[a mean-field microkinetic model on rev-vdW-DF2 (worse than guessing on published processes)] three-step thermal ALD of CoAl from successive exposures of Al/Co-terminated CoAl(110) to [Co(iPr-dad)2], AlCl3 and H2, doses: 10 Pa for 2 s then 100 Pa for 10 s then 100 Pa for 10 s, with 5 s purges, iPr-dad: 1,4-diisopropyl-1,4-diazabutadiene (remark: this model missed its lab check; the model has no sink for the precursor's carbon, so any that stays limits growth; no growth of CoAl, with solid AlN favoured; that may be false, as this functional puts deposition too far uphill; not yet steady): net Al loading per cycle at T = 200 °C = 0.00 atoms/nm², net Co loading per cycle at T = 200 °C = 0.010 atoms/nm²
[r2SCAN ΔSCF] amorphous InGaZnO4 with a low mass density of 5.24 g cm⁻³, metal with a share of the trapped electrons at interstitial H (charge -1; with two electrons trapped on metals) (remark: not checked against measurements; a learned potential made the glass; without the cell's charged background, about 0.2 eV higher per unit of positive charge; some sites may ionize in a larger cell; some sites aren't minima in HSE06; most sites include a lasting rearrangement of the glass; most sites are probably less stable than at charge +1): In 3d core-level shift (CLS) averaged over 35 In sites and referenced to the mean In binding energy in the defect-free film = -0.39 eV, lowest In 3d binding energy shift among 35 In sites with respect to the In average in the defect-free film = -1.25 eV, shift in In 3d core-electron binding energy (ΔCEBE) from the In average of the film without defects, maximum of 35 indium sites = 0.40 eV, In 3d ⟨ΔEb⟩ over the 20 sites with bonds to 3 O (zero at the mean In binding energy of the film without defects) = -0.35 eV, In 3d ⟨ΔEb⟩ over the 13 sites with bonds to 4 O (zero at the mean In binding energy of the film without defects) = -0.43 eV
[DD-r2SCAN] ferroelectric orthorhombic hafnium dioxide, Mg incorporated on the Hf sublattice neighboring C incorporated on the O sublattice, global-minimum configuration found for each charge state (remark: not checked against measurements): lowest principal elastic dipole moment at charge +2 and EF = Ev (positive sign: defect expands the lattice) = -1.9 eV, middle eigenvalue of the elastic dipole tensor, charge state +2, EF at the valence band maximum (positive for lattice expansion) = 6.3 eV, maximum eigenvalue of the elastic dipole tensor Pij for q = +2 and EF = E_VBM (positive = expansive) = 11.9 eV
[CCSD(T)//ωB97X-D3(BJ)] the gas-phase dissociative electron attachment e⁻ + RhO → Rh⁻ + O (remark: not checked against measurements; some of this molecule's thresholds have a large triples correction; an atom's spin-orbit lowering may be too small): thermodynamic threshold (T = 0 K) = 2.98 eV
[rev-vdW-DF2] O2 adsorbed on the Rh(111) surface with 1.9 preadsorbed EtCp ligands per nm², 1.57 nm² surface supercell: net charge of the adsorbed species by Bader analysis = -0.85 e, adsorption-induced work function shift Δφ = 0.15 eV, maximum harmonic vibrational wavenumber of the adsorbate = 647 cm^-1
[r2SCAN-D4//ωB97X-D3(BJ)] gas-phase dissociative electron attachment e⁻ + Si(CH2tBu)Cl3 → Si(CH2tBu)Cl2 + Cl⁻ (remark: not checked against measurements): thermodynamic threshold (T = 0 K) = 1.04 eV
[r2SCAN+rVV10] perovskite-type GdScO3, epitaxial (001) film, -3% in-plane biaxial strain, P21/m symmetry (remark: not checked against measurements; 4f levels left out): normalized projection of the VBM onto O atoms = 0.95, fractional contribution of scandium to the conduction band edge = 0.75, fractional contribution of gadolinium to the conduction band edge = 0.16, fractional contribution of oxygen to the conduction band edge = 0.09
[DFT-r2SCAN] Cu substituting for W at the (211) twin boundary in C11b WSi2, one solute atom per 0.85 nm² (remark: not checked against measurements): ΔW_sep per solute atom (Rice-Wang), solute at the most stable site of either fracture surface, negative for embrittlement = -1.86 eV, W_sep(segregated) − W_sep(clean), solute at the lowest-energy site on either fracture surface = -0.35 J/m2, energy to transfer the solute from a substitutional site in bulk WSi2 to its most stable site on either fracture surface = -2.88 eV
[transition-state theory on rev-vdW-DF2//r2SCAN+rVV10] clean Si(111)-(2×2) with adatoms, reaction SiH2Cl2(g) → SiHCl2* + H* (dissociative adsorption; SiHCl2 goes to the Si adatom and H to the Si rest atom) at an adatom and the nearest rest atom (bare Si and bare Si), surface cell area 1.54 nm² (remark: r2SCAN+rVV10 missed its lab check on barriers): log10 of the rate in s⁻¹ per unoccupied site for gas-phase reactant at 1 Torr crossing the barrier at 400 °C = 0.2, log10 of the rate in s⁻¹ per unoccupied site for gas-phase reactant at 1 Torr crossing the barrier at 600 °C = 0.7, log10 of the rate in s⁻¹ per unoccupied site for gas-phase reactant at 1 Torr crossing the barrier at 800 °C = 1.0, log10 of the rate in s⁻¹ per unoccupied site for gas-phase reactant at 1 Torr crossing the barrier at 1000 °C = 1.3, base-10 logarithm of the rate constant (s⁻¹) at 400 °C, with the adsorbed state as the initial state = 8.3, base-10 logarithm of the rate constant (s⁻¹) at 600 °C, with the adsorbed state as the initial state = 9.2
[r2SCAN+rVV10//rev-vdW-DF2] the reaction SiH2I2* → SiHI2* + H* on Si-terminated HfSi(210) (axes b < c < a) (remark: the same calculation in rev-vdW-DF2 missed its lab check; it probably has a faster way to split): intrinsic activation energy of the surface step, from the adsorbed reactant = 0.23 eV, transition-state level on the energy profile, with the gas-phase reactant as zero = -1.92 eV
[r2SCAN ΔSCF] W(001)/orthorhombic Hf0.5Zr0.5O2/W(001) stack with 6.0 extra O atoms per nm², O atom (bonded to 2 Hf at 2.06 to 2.18 Å and 1 W at 2.09 Å; 2.0 Å from the defect's centre; 2.1 Å into the orthorhombic Hf0.5Zr0.5O2 from the electrode's outer plane that the polarization points away from) at an O vacancy (3.9 Å into the orthorhombic Hf0.5Zr0.5O2 from the electrode's outer plane that the polarization points away from) in a stack (remark: atoms' shifts narrowly missed their lab check; one small model of the interface; the stack has a lower, rebuilt form; includes a wider rearrangement of the stack; the shift's zero is unsure by a few tenths of an eV): core-level O 1s binding-energy shift (relative to the mean line 3 to 5.5 Å from the metal in the orthorhombic Hf0.5Zr0.5O2 without the defect) = -0.66 eV
[DFT-HSE06] interstitial N in a stack of amorphous HfO2 between TaN(001) electrodes with 4.8 more O per nm², 1.6 Å from the electrode's outer plane at interface 1, 8.0×10¹³ per cm² (remark: one site in one model; another form of the defect shifts it differently; only its sign was checked against measurements): change in n-type Schottky barrier height, ΔSBH_n (positive with rising EWF) = 0.07 eV
[LC-ωPBE-D3(BJ)/SMD//B3LYP-D4] splitting of the Ge–N bond of Ge(OH)3-NHGe(OH)3 (a molecular model of the oxidised surface of germanium nitride) on reaction with HCl in water, associative route in 1 M pre-associated etchant with 3 extra explicit solvent waters (remark: this method missed its lab check; the change with temperature is unreliable): log10 of the Eyring rate constant per bond (s⁻¹) at 80 °C and 1 M preassociated etchant = 8.1
[scalar-relativistic r2SCAN] two-atom system of uncharged Rb and Pb in free space, most stable electronic state found: energy difference ΔE between the second-lowest and lowest electronic configurations found at a separation of 1.6 Å = 0.92 eV, energy difference ΔE between the second-lowest and lowest electronic configurations found at a separation of 1.8 Å = 0.78 eV, energy difference ΔE between the second-lowest and lowest electronic configurations found at a separation of 2 Å = 0.58 eV, energy difference ΔE between the second-lowest and lowest electronic configurations found at a separation of 2.2 Å = 0.20 eV, energy difference ΔE between the second-lowest and lowest electronic configurations found at a separation of 2.4 Å = 0.28 eV, energy difference ΔE between the second-lowest and lowest electronic configurations found at a separation of 2.6 Å = 0.71 eV
[B3LYP-D4/C-PCM with no outer waters] [Si(C6H5O7)(OH)3]²⁻ dissolved in water, trigonal bipyramidal, singlet, ligand bound by 1 alcohol O and 1 carboxyl O, protonated at carboxyl O; ligand, in any protonation state: citrate: largest harmonic vibrational wave number ν̃ = 3831 cm^-1
[PBEsol + transition-state theory with r2SCAN vibrations] TaSi2 (P6222), interstitial Ta (remark: the same calculation in r2SCAN missed its lab check on diffusion in compounds; a lower path may exist): log10(D_defect,c / cm² s⁻¹) at 300 °C = -8.5